Mo2IrAg2Pt3 (Pmm2), -1% uniaxial strain along [001]; MS0; density of states within about 0.2 eV of the Fermi level 0.900 states/eV per atom
orthorhombic Os4O5 (Cmcm); HSE06; density of states within about 0.4 eV of the Fermi level 0.400 states/eV per atom
Pb2CdZnSe4 (P3m1); PBEsol; volume 30.7 Å³/atom
orthorhombic VClBr3 (Pmn21), at 2 GPa; r²SCAN+D3(BJ); longest distance from Cl to its first shell of neighbours 2.132 Å; change in volume -13.37 %
orthorhombic AlRu2B2 (Cmmm), in the Fe2AlB2 lattice; LDA; density of states within about 0.2 eV of the Fermi level 0.511 states/eV per atom
α-krypton difluoride, at 1 GPa; LDA; volume 15.3 Å³/atom
Ru4CoAu4 (I4/mmm), -1.2% biaxial strain in the (100) plane; PBEsol+DMFT; calculated band gap 0.00 eV
tetragonal TiGeO4 (I-4m2); RPA@r²SCAN; formation energy -2.46 eV/atom
tetragonal Ni2MnP (P4/mmm); PET-OMat-S (machine-learned potential); elastic constant C44 71.10 GPa; highest zone-centre vibration of the computed cell 304.0 cm⁻¹; Poisson's ratio (Hill average) 0.319; longitudinal speed of sound in a polycrystal 5.712 km/s; transverse speed of sound in a polycrystal 2.947 km/s; elastic Debye temperature 441.2 K
orthorhombic Ga2NiCu3Au2 (Amm2), in the Au2Cu3NiSn2 lattice; r²SCAN+rVV10; density of states within about 0.2 eV of the Fermi level 0.412 states/eV per atom
β-diniobium carbide; revTPSS; density of states within about 0.2 eV of the Fermi level 0.433 states/eV per atom
tetragonal GaPtMg (I4mm); PBEsol; bulk modulus 113 GPa
ilmenite-type calcium stannate, (0001) in-plane biaxial strain of -4.5%, no out-of-plane cell relaxation; PBEsol; energy relative to the unstrained cell 69.86 meV/atom; mean in-plane stress, positive in tension -19.97 GPa
monoclinic Fe2CuSe4 (C2/m); PBEsol; calculated band gap 0.00 eV
triclinic C14H22CuN4 (P-1), at 1 GPa; HSE06+D3(BJ) (remark: doubtful: the cell isn't fully relaxed; without LO-TO splitting); highest zone-center phonon frequency 3598 cm-1
Na2HfF6 (Immm); PBEsol (remark: doubtful); hole mass (harmonic mean over directions) 3.971 m_e